DFT results

A neutral copper vacancy defect (6-fold site) in Cu4GaP10 in R3m (30-atom cell, from the pure elements) was studied in DFT (PBEsol), where its formation energy E_f equals 1.75 eV.
A neutral arsenic vacancy defect (site 2 of 3) in In4Ga2As5Sb in P2 (24-atom cell, from the pure elements) was studied in WC (remark: doubtful: it includes the strain energy of another functional's geometry), where its formation energy E_f equals 2.42 eV.
Within r²SCAN+D4, a neutral phosphorus vacancy defect (site 2 of 6) in GaAl6P6As in R3m (42-atom cell, from the pure elements) (remark: doubtful: it includes the strain energy of another functional's geometry) is found to have a formation energy E_f of 4.17 eV.
Neutral gallium on the silver site in Sc4Au2AgGa in R-3m (32-atom cell, from the pure elements) was studied in rev-vdW-DF2 (remark: doubtful: it includes the strain energy of another functional's geometry), where its formation energy E_f equals -0.57 eV.
Neutral niobium on the hafnium site in Hf2NbC3 in I4/mmm (30-atom cell, from the pure elements) was studied in PET-MAD-S 1.6 (machine-learned potential), where its formation energy E_f equals 0.83 eV.
Within DFT (r2SCAN), the neutral gallium self-interstitial in ScGa3Al2N6 in R3 (48-atom cell, from the pure elements) is found to have a formation energy E_f of 7.71 eV.
Within DFT (PBEsol), a neutral Ga interstitial in Sr2Au4Ga3Al in P-4m2 (30-atom cell, from the pure elements) is found to have a formation energy E_f of 1.32 eV.
The neutral hydrogen interstitial in TiAl2 in Pmmn (24-atom cell, Al-rich) was studied in DFT (PBEsol), where its formation energy E_f equals -0.71 eV.
A neutral palladium vacancy defect in Ti6IrPd in Pm-3 (32-atom cell, from the pure elements) was studied in PET-OMat-S (machine-learned potential), where its formation energy E_f equals 3.81 eV.
Within MACE-MPA-0 (machine-learned potential), a neutral titanium vacancy defect (site 2 of 3) in NbTi5O12 in C2/m (36-atom cell, from the pure elements) is found to have a formation energy E_f of 8.29 eV.
A neutral cadmium vacancy defect in a sheet of CdI2 (36-atom cell, I-rich) was studied in DFT (r2SCAN), where its formation energy E_f equals 1.42 eV.
A neutral ruthenium vacancy defect (next to 7 Al, 1 P and 6 Ru) in Ru6Al5P in Immm (24-atom cell, from the pure elements) was studied in optPBE-vdW (remark: doubtful: it includes the strain energy of another functional's geometry), where its formation energy E_f equals 1.46 eV.
A neutral Ba vacancy (12-fold site) in Ba2Ta2O7 in Cmcm (44-atom cell, from the pure elements) was studied in PET-OMat-S+D3(BJ) (machine-learned potential), where its formation energy E_f equals 8.24 eV.
Within DFT (r2SCAN), a neutral indium vacancy defect (next to 12 Cu) in NiCu5In2 in P4/mmm (32-atom cell, from the pure elements) is found to have a formation energy E_f of 1.47 eV.
Neutral gallium on the yttrium site in ordered YGa1.5Al1.5 in Pmmm (32-atom cell, from the pure elements) was studied in PET-OMAD-S (machine-learned potential), where its formation energy E_f equals 2.85 eV.
A neutral vanadium vacancy defect (site 2 of 4) in Hf3NbV8 in Cm (36-atom cell, from the pure elements) was studied in r²SCAN+rVV10+SOC (remark: doubtful: it includes the strain energy of another functional's geometry), where its formation energy E_f equals 2.08 eV.
Within r²SCAN+rVV10, a neutral oxygen vacancy defect in K2ScRuO6 in Fm-3m (40-atom cell, from the pure elements) (remark: doubtful) is found to have a formation energy E_f of 1.83 eV.
Within DFT (PBEsol), a neutral Ir vacancy (4-fold site) in Y4Ir7Ge6 in Im-3m (34-atom cell, from the pure elements) is found to have a formation energy E_f of 1.61 eV.
Within DFT (r2SCAN), a neutral O vacancy (site 1 of 3) in AgGaSe2O8 in C2/m (48-atom cell, from the pure elements) is found to have a formation energy E_f of 0.99 eV.
Within DFT (r2SCAN), a neutral aluminum vacancy defect (next to 8 Cu and 4 Ti) in TiCu4ZnAl2 in P4/mmm (32-atom cell, from the pure elements) is found to have a formation energy E_f of 2.73 eV.
Within DFT (PBEsol), a neutral K vacancy in K2TeBr4I2 in I4/m (36-atom cell, from the pure elements) (remark: doubtful) is found to have a formation energy E_f of 4.13 eV.
Within DFT (r2SCAN), a neutral lead vacancy defect in a sheet of PbZnTe2 (36-atom cell, from the pure elements) is found to have a formation energy E_f of 2.59 eV.
Within rVV10, the neutral boron interstitial in RuRhAl12 in Amm2 (28-atom cell, from the pure elements) (remark: doubtful: it includes the strain energy of another functional's geometry) is found to have a formation energy E_f of 1.38 eV.
Neutral nickel on the palladium site in MnFePdNi in Cm (32-atom cell, from the pure elements) was studied in PET-OMat-S (machine-learned potential), where its formation energy E_f equals 0.10 eV.
Within PET-OMAD-S (machine-learned potential), a neutral iridium vacancy defect in Sc4IrNiCu2 in R-3m (32-atom cell, from the pure elements) is found to have a formation energy E_f of 2.74 eV.
Within hybrid DFT (HSE06), a neutral gallium vacancy defect (site 1 of 3) in Ga3Al3P4As2 in P3m1 (48-atom cell, from the pure elements) (remark: doubtful: it includes the strain energy of another functional's geometry) is found to have a formation energy E_f of 5.12 eV.
Within r²SCAN+D3(BJ)-ATM, a neutral tellurium vacancy defect (next to 4 Zn) in MgZn2Te3 in I-4m2 (30-atom cell, from the pure elements) is found to have a formation energy E_f of 3.51 eV.
A neutral Rh vacancy (site 1 of 3) in Sr2Rh4InAs3 in P-4m2 (30-atom cell, from the pure elements) was studied in DFT (PBEsol), where its formation energy E_f equals 1.16 eV.
Within DFT (PBEsol), neutral aluminum on the gallium site in GaAl5 in P-3m1 (24-atom cell, Ga-rich) is found to have a formation energy E_f of -0.01 eV.
Within optB86b-vdW, a neutral zirconium vacancy defect (4-fold site) in Zr6PtGe2 in P31m (27-atom cell, from the pure elements) (remark: doubtful: it includes the strain energy of another functional's geometry) is found to have a formation energy E_f of 2.56 eV.
A neutral boron vacancy defect in BaAg2BSe4 in I-42m (32-atom cell, from the pure elements) was studied in hybrid DFT (HSE06) (remark: doubtful: it includes the strain energy of another functional's geometry), where its formation energy E_f equals 3.09 eV.
Neutral zinc on the platinum site in RhPt2Zn in Cmmm (32-atom cell, from the pure elements) was studied in DFT (r2SCAN), where its formation energy E_f equals -0.12 eV.